DFT results

Formula; Symmetry; Method; Result
orthorhombic manganese tetraboride; Pnnm, No. 58; r²SCAN; "width of the hyperbolic energy window 0.02 eV; C* (CIE L*C*h) 1; L* value 72; colour coordinate a* 1; b* component in CIE L*a*b* color space 0.0; lowest principal plasma energy 1.48 eV"
CsW2O6; Fd-3m; r²SCAN; "width of the hyperbolic energy window 0.00 eV; C* (CIE L*C*h) 13; L* value 40; colour coordinate a* -2; b* component in CIE L*a*b* color space -13; lowest principal plasma energy 1.02 eV"
tetragonal Ag5In12Sn; I422, No. 97; r²SCAN; "width of the hyperbolic energy window 0.00 eV; C* (CIE L*C*h) 1; L* value 93; colour coordinate a* 0.00; b* component in CIE L*a*b* color space 1; lowest principal plasma energy 5.58 eV"
trigonal Zr4C3Br2; P-3m1, No. 164; r²SCAN; "width of the hyperbolic energy window 0.07 eV; C* (CIE L*C*h) 7; L* value 58; colour coordinate a* 7; b* component in CIE L*a*b* color space 0.0; lowest principal plasma energy 0.51 eV"
hexagonal Hf2TaN3; P6_3/mmc, No. 194; r²SCAN; "width of the hyperbolic energy window 0.00 eV; C* (CIE L*C*h) 0.0; L* value 85; colour coordinate a* 0.00; b* component in CIE L*a*b* color space 0.0; lowest principal plasma energy 2.53 eV"
tetragonal LiGa2Al; P4/mmm, No. 123; r²SCAN; "width of the hyperbolic energy window 0.00 eV; C* (CIE L*C*h) 3; L* value 92; colour coordinate a* -2; b* component in CIE L*a*b* color space -3; lowest principal plasma energy 9.52 eV"
1T-TaS2; P-3m1; r²SCAN; "width of the hyperbolic energy window 0.31 eV; C* (CIE L*C*h) 23; L* value 71; colour coordinate a* -3; b* component in CIE L*a*b* color space 22; lowest principal plasma energy 2.07 eV"
cubic CaY6SbS7; F-43m, No. 216; r²SCAN; "width of the hyperbolic energy window 0.00 eV; C* (CIE L*C*h) 15; L* value 38; colour coordinate a* 6; b* component in CIE L*a*b* color space -14; lowest principal plasma energy 3.49 eV"
cubic TaVRe2; Fm-3m, No. 225; r²SCAN; "width of the hyperbolic energy window 0.00 eV; C* (CIE L*C*h) 1; L* value 78; colour coordinate a* 1; b* component in CIE L*a*b* color space 0.0; lowest principal plasma energy 3.79 eV"
AgZnIn4; I422; r²SCAN; "width of the hyperbolic energy window 0.00 eV; C* (CIE L*C*h) 0.0; L* value 94; colour coordinate a* 0.00; b* component in CIE L*a*b* color space 0.0; lowest principal plasma energy 7.94 eV"
tetragonal In4BiTe2; I4_1/amd, No. 141; r2SCAN+rVV10; "width of the hyperbolic energy window 0.00 eV; C* (CIE L*C*h) 4; L* value 80; colour coordinate a* -2; b* component in CIE L*a*b* color space 3; lowest principal plasma energy 3.46 eV"
Sc2TeSe; R3m; r²SCAN; "width of the hyperbolic energy window 0.00 eV; C* (CIE L*C*h) 8; L* value 63; colour coordinate a* 7; b* component in CIE L*a*b* color space 4; total solar absorptance of a smooth, flat surface 53 %"
monoclinic Ti5NbC6; C2/m, No. 12; r²SCAN; "width of the hyperbolic energy window 0.00 eV; C* (CIE L*C*h) 3; L* value 73; colour coordinate a* 2; b* component in CIE L*a*b* color space -2; lowest principal plasma energy 4.57 eV"
Mg2Ga; Pnma; r²SCAN; "width of the hyperbolic energy window 0.00 eV; C* (CIE L*C*h) 2; L* value 90; colour coordinate a* -1; b* component in CIE L*a*b* color space -2; lowest principal plasma energy 5.39 eV"
Ca5Sm2Rh; C2/m; r²SCAN; "width of the hyperbolic energy window 0.00 eV; C* (CIE L*C*h) 9; L* value 78; colour coordinate a* 2; b* component in CIE L*a*b* color space 8; lowest principal plasma energy 1.95 eV"
K2HfTe2Br; P-3m1; r2SCAN+rVV10; "width of the hyperbolic energy window 0.72 eV; C* (CIE L*C*h) 9; L* value 52; colour coordinate a* 3; b* component in CIE L*a*b* color space 9; lowest principal plasma energy 0.16 eV"
Mg5HgSi; P4/mmm; r²SCAN; "width of the hyperbolic energy window 0.00 eV; C* (CIE L*C*h) 6; L* value 83; colour coordinate a* -2; b* component in CIE L*a*b* color space -6; lowest principal plasma energy 3.42 eV"
D03 TaW3; -; r²SCAN; "width of the hyperbolic energy window 0.00 eV; C* (CIE L*C*h) 4; L* value 78; colour coordinate a* 3; b* component in CIE L*a*b* color space 1; lowest principal plasma energy 7.05 eV"
tetragonal indium monobismuthide; I4_1md, No. 109; r²SCAN; "width of the hyperbolic energy window 0.00 eV; C* (CIE L*C*h) 1; L* value 89; colour coordinate a* 1; b* component in CIE L*a*b* color space -1; lowest principal plasma energy 4.45 eV"
trigonal Zr3C2Br2; P-3m1, No. 164; r²SCAN; "width of the hyperbolic energy window 0.00 eV; C* (CIE L*C*h) 12; L* value 52; colour coordinate a* 9; b* component in CIE L*a*b* color space -8; lowest principal plasma energy 0.08 eV"
La2AcPo3; P-3m1; r²SCAN; "width of the hyperbolic energy window 0.00 eV; C* (CIE L*C*h) 22; L* value 44; colour coordinate a* 21; b* component in CIE L*a*b* color space -6; lowest principal plasma energy 4.37 eV"
LaTe3; Cmcm; r²SCAN; "width of the hyperbolic energy window 1.90 eV; C* (CIE L*C*h) 25; L* value 72; colour coordinate a* 15; b* component in CIE L*a*b* color space 21; lowest principal plasma energy 0.44 eV"
rhombohedral La8Pt3Te5; R-3m, No. 166; r²SCAN; "width of the hyperbolic energy window 0.00 eV; C* (CIE L*C*h) 16; L* value 56; colour coordinate a* 1; b* component in CIE L*a*b* color space -16; lowest principal plasma energy 1.57 eV"
hexagonal SmRhIn; P-62m, No. 189; r²SCAN; "width of the hyperbolic energy window 0.00 eV; C* (CIE L*C*h) 6; L* value 76; colour coordinate a* -1; b* component in CIE L*a*b* color space -6; lowest principal plasma energy 2.88 eV"
Hf4CN3; P63mc; r²SCAN; "width of the hyperbolic energy window 0.00 eV; C* (CIE L*C*h) 20; L* value 78; colour coordinate a* 10; b* component in CIE L*a*b* color space 18; lowest principal plasma energy 3.62 eV"
rhombohedral LiGe3As3; R3m, No. 160; r2SCAN+rVV10; "width of the hyperbolic energy window 0.00 eV; C* (CIE L*C*h) 6; L* value 74; colour coordinate a* -6; b* component in CIE L*a*b* color space -1; lowest principal plasma energy 2.05 eV"
Hf3AlN; Cmcm; r²SCAN; "width of the hyperbolic energy window 0.00 eV; C* (CIE L*C*h) 3; L* value 75; colour coordinate a* 0.00; b* component in CIE L*a*b* color space 3; lowest principal plasma energy 1.86 eV"
orthorhombic Mg3Zr9C2N10; Cmmm, No. 65; r²SCAN; "width of the hyperbolic energy window 0.00 eV; C* (CIE L*C*h) 30; L* value 42; colour coordinate a* 28; b* component in CIE L*a*b* color space -11; lowest principal plasma energy 4.43 eV"
tetragonal Pd3CuZn5; I4mm, No. 107; r²SCAN; "width of the hyperbolic energy window 0.00 eV; C* (CIE L*C*h) 15; L* value 87; colour coordinate a* 1; b* component in CIE L*a*b* color space 15; lowest principal plasma energy 5.36 eV"
orthorhombic K2AgAu2; Cmce, No. 64; r2SCAN+rVV10; "width of the hyperbolic energy window 0.27 eV; C* (CIE L*C*h) 2; L* value 70; colour coordinate a* 2; b* component in CIE L*a*b* color space 1; lowest principal plasma energy 2.48 eV"
Sc2GeTe; R-3m; r²SCAN; "width of the hyperbolic energy window 0.00 eV; C* (CIE L*C*h) 4; L* value 70; colour coordinate a* 4; b* component in CIE L*a*b* color space 0.0; lowest principal plasma energy 2.08 eV"
hexagonal La4InO3; P6_3/mmc, No. 194; r²SCAN; "width of the hyperbolic energy window 0.00 eV; C* (CIE L*C*h) 12; L* value 77; colour coordinate a* 1; b* component in CIE L*a*b* color space 12; lowest principal plasma energy 1.80 eV"